Simulation summary

amorphous InGaZnO4 generated with a cooling rate of 3 K/ps, In atom (bonded to 5 O; 2.27 Å from the defect) at an O vacancy (charge +2; the missing O was bonded to 1 In, 1 Ga and 1 Zn; nearest metals Ga at 2.2 Å, In at 2.3 Å, Zn at 2.3 Å, Zn at 2.7 Å and Zn at 3.2 Å) / HSE06 on r2SCAN geometries (remark: such values missed their lab check, which had only other elements; a learned potential made the glass) / ¹¹⁵In C_Q: 250 MHz